Calculated properties

* bare (010) facet of the β polymorph of Ga2O3, ordered monolayer of the sulfonic acid C4H10O3S (R-SO3H → RSO3* + H*, R = butyl, H* on a surface anion), surface density 1.46 molecules per nm², 1 in each cell: BEEF-vdW on rev-vdW-DF2 geometries (remark: this kind of calculation missed its lab check; such changes were mostly too negative) ΔΦ (vacuum level shift, no band bending) -0.52 eV
* pristine Al(111), ordered monolayer of the phosphonic acid C8H19O3P (R-PO(OH)2 → RPO3* + H2, R = octyl), surface density 4.15 molecules per nm², 2 in each cell: BEEF-vdW on rev-vdW-DF2 geometries (remark: this kind of calculation missed its lab check; such changes were mostly too negative; a thicker slab binds a little more weakly) ΔΦ -1.00 eV
* pristine Ag(111), ordered monolayer of the thiol C11H22S (R-SH → RS* + ½ H2, R = undec-10-enyl), surface density 5.56 molecules per nm², 2 in each cell: BEEF-vdW on rev-vdW-DF2 geometries (remark: this kind of calculation missed its lab check; without the metal adatoms that real thiolates bind; such changes were mostly too negative) ΔΦ -0.10 eV
* pristine Ir(111), ordered monolayer of the alcohol C10H5F17O (R-OH → RO* + ½ H2, R = 1H,1H,2H,2H-perfluorodecyl), surface density 2.62 molecules per nm², 1 in each cell: rev-vdW-DF2 (remark: this kind of calculation missed its lab check; such changes were mostly too negative) ΔΦ -0.31 eV
* pristine Rh(111), ordered monolayer of the phosphonic acid C11H26NO3P (R-PO(OH)2 → RPO3H* + ½ H2, R = 11-aminoundecyl), surface density 3.22 molecules per nm², 1 in each cell: rev-vdW-DF2 (remark: this kind of calculation missed its lab check; such changes were mostly too negative) ΔΦ -1.98 eV
* pristine RuAl(110), ordered monolayer of the sulfonic acid C10H5F17O3S (R-SO3H → RSO3* + ½ H2, R = 1H,1H,2H,2H-perfluorodecyl), surface density 2.28 molecules per nm², 2 in each cell: r2SCAN+rVV10 on rev-vdW-DF2 geometries (remark: this kind of calculation missed its lab check; r2SCAN+rVV10's magnetism here may be an artefact; such changes were mostly too negative) ΔΦ -0.31 eV
* bare (001) facet of the β polymorph of Mo2N, ordered monolayer of the phosphonic acid C12H27O3P (R-PO(OH)2 → RPO3H* + ½ H2, R = dodecyl), surface density 3.69 molecules per nm², 2 in each cell: BEEF-vdW on rev-vdW-DF2 geometries (remark: this kind of calculation missed its lab check; r2SCAN+rVV10's magnetism here may be an artefact; such changes were mostly too negative; protons moved, so the layer isn't quite the equation's product) ΔΦ -0.93 eV
* bare tetragonal SrTiO3(001), TiO2-ended, ordered monolayer of the carboxylic acid C5H10O2 (R-COOH → RCOO* + H*, R = butyl, H* on a surface anion), surface density 3.3 molecules per nm², 1 in each cell: rev-vdW-DF2 (remark: this kind of calculation missed its lab check; such changes were mostly too negative) ΔΦ (vacuum level shift, no band bending) -0.79 eV
* pristine GaN(10-10), ordered monolayer of the alcohol C8H18O (R-OH → RO* + H*, R = octyl, H* on a surface anion), surface density 3.04 molecules per nm², 1 in each cell: rev-vdW-DF2 (remark: this kind of calculation missed its lab check; such changes were mostly too negative) ΔΦ (vacuum level shift, no band bending) -0.06 eV
* pristine Re(0001), ordered monolayer of the carboxylic acid C11H5F17O2 (R-COOH → RCOO* + ½ H2, R = 1H,1H,2H,2H-perfluorodecyl), surface density 3.05 molecules per nm², 1 in each cell: rev-vdW-DF2 (remark: this kind of calculation missed its lab check; such changes were mostly too negative) ΔΦ 0.18 eV
* pristine (1-102) face of the α polymorph of Al2O3, ordered monolayer of the alcohol C12H26O (R-OH → RO* + H*, R = dodecyl, H* on a surface anion), surface density 4.11 molecules per nm², 1 in each cell: r2SCAN+rVV10 on rev-vdW-DF2 geometries (remark: this kind of calculation missed its lab check; such changes were mostly too negative) ΔΦ (vacuum level shift, no band bending) -0.46 eV
* pristine MgO(100), ordered monolayer of C6H6O (R-OH → RO* + H*, R = phenyl, H* on a surface anion), surface density 3.79 molecules per nm², 2 in each cell: rev-vdW-DF2 (remark: this kind of calculation missed its lab check; such changes were mostly too negative; protons moved, so the layer isn't quite the equation's product) ΔΦ (vacuum level shift, no band bending) 0.68 eV
* pristine Au(111), ordered monolayer of the carboxylic acid C7H6O2 (R-COOH → RCOO* + ½ H2, R = phenyl), surface density 4.58 molecules per nm², 2 in each cell: r2SCAN+rVV10 on rev-vdW-DF2 geometries (remark: this kind of calculation missed its lab check; such changes were mostly too negative; without the herringbone reconstruction) ΔΦ -0.96 eV
* pristine Nb(110), ordered monolayer of the carboxylic acid C5H10O2 (R-COOH → RCOO* + ½ H2, R = butyl), surface density 3.72 molecules per nm², 2 in each cell: optB88-vdW on rev-vdW-DF2 geometries (remark: this kind of calculation missed its lab check; such changes were mostly too negative; noisy by about 0.05 eV; a carboxylate has bent over, and binds through its carbon too) ΔΦ -0.98 eV
* pristine Cu(100), ordered monolayer of the alkyne C12H5F17 (R-C≡CH → RCC* + ½ H2, R = 1H,1H,2H,2H-perfluorodecyl), surface density 2.63 molecules per nm², 1 in each cell: BEEF-vdW on rev-vdW-DF2 geometries (remark: this kind of calculation missed its lab check; such changes were mostly too negative) ΔΦ 0.26 eV
* rutile TiO2, clean (110) surface, ordered monolayer of the amine C10H6F17N (R-NH2 → RNH2*, R = 1H,1H,2H,2H-perfluorodecyl), surface density 2.09 molecules per nm², 2 in each cell: rev-vdW-DF2 (remark: this kind of calculation missed its lab check; sensitive to the slab's thickness; such changes were mostly too negative) ΔΦ (vacuum level shift, no band bending) -0.75 eV
* pristine (-111) facet of monoclinic-phase ZrO2, ordered monolayer of the alcohol C8H18O (R-OH → RO* + H*, R = octyl, H* on a surface anion), surface density 4.51 molecules per nm², 2 in each cell: rev-vdW-DF2 (remark: this kind of calculation missed its lab check; such changes were mostly too negative; protons moved, so the layer isn't quite the equation's product) ΔΦ (vacuum level shift, no band bending) -1.52 eV
* bare La2O3(0001) in its hexagonal polymorph, ordered monolayer of the alcohol C8H18O (R-OH → RO* + H*, R = octyl, H* on a surface anion), surface density 3.74 molecules per nm², 2 in each cell: r2SCAN+rVV10 on rev-vdW-DF2 geometries (remark: this kind of calculation missed its lab check; such changes were mostly too negative; includes a rearrangement of the surface) ΔΦ (vacuum level shift, no band bending) -1.26 eV
* bare WC(0001), ending in W, ordered monolayer of the phosphonic acid C12H27O3P (R-PO(OH)2 → RPO3H* + ½ H2, R = dodecyl), surface density 3.9 molecules per nm², 2 in each cell: optB88-vdW on rev-vdW-DF2 geometries (remark: this kind of calculation missed its lab check; such changes were mostly too negative; noisy by about 0.05 eV) ΔΦ -2.74 eV
* clean wz-ZnO(10-10) surface, ordered monolayer of the amine C6H7N (R-NH2 → RNH2*, R = phenyl), surface density 3.98 molecules per nm², 2 in each cell: rev-vdW-DF2 (remark: this kind of calculation missed its lab check; such changes were mostly too negative) ΔΦ (vacuum level shift, no band bending) -1.92 eV
* rutile GeO2, clean (110) surface, ordered monolayer of the amine C18H39N (R-NH2 → RNH2*, R = octadecyl), surface density 3.74 molecules per nm², 2 in each cell: optB88-vdW on rev-vdW-DF2 geometries (remark: this kind of calculation missed its lab check; sensitive to the slab's thickness; such changes were mostly too negative) ΔΦ (vacuum level shift, no band bending) -3.25 eV
* pristine RuO2(110), ordered monolayer of the amine C18H39N (R-NH2 → RNH2*, R = octadecyl), surface density 2.55 molecules per nm², 1 in each cell: rev-vdW-DF2 (remark: this kind of calculation missed its lab check; r2SCAN+rVV10's magnetism here may be an artefact; such changes were mostly too negative; without spin, though the layer may be magnetic) ΔΦ -1.78 eV
* pristine NiAl(110), ordered monolayer of the phosphonic acid C6H7O3P (R-PO(OH)2 → RPO3H* + ½ H2, R = phenyl), surface density 3.46 molecules per nm², 2 in each cell: rev-vdW-DF2 (remark: this kind of calculation missed its lab check; such changes were mostly too negative) ΔΦ -1.89 eV
* bare Co(0001), ordered monolayer of the carboxylic acid C13H23F3O2 (R-COOH → RCOO* + ½ H2, R = 12,12,12-trifluorododecyl), 3.17 molecules per nm², 1 per cell: BEEF-vdW on rev-vdW-DF2 geometries (remark: this kind of calculation missed its lab check; such changes were mostly too negative) ΔΦ -0.44 eV
* pristine (001) facet of monoclinic-phase HfO2, ordered monolayer of the thiol C6H5F9S (R-SH → RS* + H*, R = 1H,1H,2H,2H-perfluorohexyl, H* on a surface anion), surface density 3.79 molecules per nm², 1 in each cell: optB88-vdW on rev-vdW-DF2 geometries (remark: this kind of calculation missed its lab check; such changes were mostly too negative; the surface may rebuild to a lower form) ΔΦ (vacuum level shift, no band bending) 0.34 eV
* rutile SnO2, clean (110) surface, ordered monolayer of the carboxylic acid C19H38O2 (R-COOH → RCOO* + H*, R = octadecyl, H* on a surface anion), surface density 2.33 molecules per nm², 1 in each cell: optB88-vdW on rev-vdW-DF2 geometries (remark: this kind of calculation missed its lab check; sensitive to the slab's thickness; such changes were mostly too negative) ΔΦ (vacuum level shift, no band bending) -1.92 eV
* pristine ZrN(100), ordered monolayer of the amine C18H39N (R-NH2 → RNH2*, R = octadecyl), surface density 4.77 molecules per nm², 1 in each cell: r2SCAN+rVV10 on rev-vdW-DF2 geometries (remark: this kind of calculation missed its lab check; such changes were mostly too negative) ΔΦ -1.36 eV
* pristine Ta(110), ordered monolayer of the amine C4H11N (R-NH2 → RNH2*, R = butyl), surface density 5.21 molecules per nm², 2 in each cell: BEEF-vdW on rev-vdW-DF2 geometries (remark: this kind of calculation missed its lab check; such changes were mostly too negative) ΔΦ -2.96 eV
* Si(111) surface whose outermost atoms are each bonded to one terminal H, ordered monolayer of the alkene C13H27N (Si-H* + R-CH=CH2 → Si-CH2CH2R*, R = 11-aminoundecyl), surface density 5.21 molecules per nm², 2 in each cell: r2SCAN+rVV10 on rev-vdW-DF2 geometries (remark: this kind of calculation missed its lab check; such changes were mostly too negative) ΔΦ (vacuum level shift, no band bending) -1.70 eV
* fully OH-capped 4H-SiC(0001) surface, one OH per topmost Si, ordered monolayer of the aminosilane C16H37NSi (O-H* + R-SiMe2(NMe2) → O-SiMe2R* + HNMe2, R = dodecyl), surface density 2.44 molecules per nm², 1 in each cell: r2SCAN+rVV10 on rev-vdW-DF2 geometries (remark: this kind of calculation missed its lab check; on the hexagonally stacked one of this polytype's two terraces; such changes were mostly too negative; the uncoated slab has two close forms, which differ in work function) ΔΦ (vacuum level shift, no band bending) -0.16 eV
* pristine TiN(100), ordered monolayer of the phosphonic acid C7H9O3P (R-PO(OH)2 → RPO3H* + ½ H2, R = benzyl), surface density 3.74 molecules per nm², 1 in each cell: rev-vdW-DF2 (remark: this kind of calculation missed its lab check; such changes were mostly too negative) ΔΦ 0.53 eV
* pristine W(110), ordered monolayer of the thiol C18H38S (R-SH → RS* + ½ H2, R = octadecyl), surface density 4.72 molecules per nm², 1 in each cell: r2SCAN+rVV10 on rev-vdW-DF2 geometries (remark: this kind of calculation missed its lab check; such changes were mostly too negative) ΔΦ -2.27 eV